Computed values

Task: estimate the r²SCAN result for Nb_{Al} in ordered AlSb0.125As0.875 [F-43m, cubic] (ordered alloy, 16e Wyckoff site, 4-fold As coordination, average bond length 2.48 Å).
Answer: Bader charge on Nb for defect charge state q = +2 1.49 e, Bader charge on Nb for defect charge state q = +1 1.39 e and Bader charge on Nb for defect charge state q = 0 1.25 e

Task: estimate the r2SCAN+rVV10 result for Nb_{Zn} in ordered Mg0.5Zn0.5Se [P-4m2, tetragonal] (atomically ordered alloy).
Answer: Bader charge on Nb for defect charge state q = +3 1.80 e, Bader charge on Nb for defect charge state q = +2 1.66 e, Bader charge on Nb for defect charge state q = +1 1.47 e and Bader charge on Nb for defect charge state q = 0 1.19 e